* aqueous conversion of [Ce(H3SiO4)2(OH)(H2O)4] (distorted capped trigonal prismatic, doublet, ligand bound by 2 O, protonated at O ×6) to [Ce(H2SiO4)(H3SiO4)(H2O)6] (dodecahedral, doublet, ligand bound by 2 O, protonated at O ×5), balanced by liquid water; ligand, in any protonation state: silicate: LC-ωPBE-D3(BJ)/SMD//B3LYP-D4 with no outer waters (remark: not checked against measurements) standard Gibbs energy change at 25 °C 17.1 kJ/mol
* aqueous conversion of [Ga(C7H4O3)(H2O)4]⁺ (octahedral, singlet, ligand bound by 1 carboxyl O and 1 phenolic O) to [Ga(C7H5O3)(OH)(H2O)4]⁺ (octahedral, singlet, ligand bound by 1 carboxyl O, protonated at phenolic O), balanced by liquid water; ligand, in any protonation state: salicylate: PBE0-D3(BJ)/SMD//B3LYP-D4 with no outer waters (remark: not checked against measurements) standard Gibbs energy change at 25 °C 21.0 kJ/mol
* the aqueous conversion of [Cu(C2H3O2)3(H2O)2]⁻ (square pyramidal, doublet, ligand bound by 3 carboxyl O) to [Cu(C2H3O2)3(H2O)]⁻ (square pyramidal, doublet, ligand bound by 4 carboxyl O), balanced by liquid water; ligand, in any protonation state: acetate: LC-ωPBE-D3(BJ)/SMD//B3LYP-D4 with no outer waters (remark: not checked against measurements) standard Gibbs energy change at 25 °C -5.5 kJ/mol
* aqueous conversion of [Cu(C6H8N3O2)(H2O)4]⁺ (octahedral, doublet, ligand bound by 1 amine N and 1 ring N, protonated at ring N) to [Cu(C6H8N3O2)(H2O)2]⁺ (square pyramidal, doublet, ligand bound by 1 amine N, 1 carboxyl O and 1 ring N, protonated at ring N), balanced by liquid water; ligand, in any protonation state: L-histidinate: PBE0-D3(BJ)/SMD//B3LYP-D4 with no outer waters (remark: not checked against measurements) standard Gibbs energy change at 25 °C -9.5 kJ/mol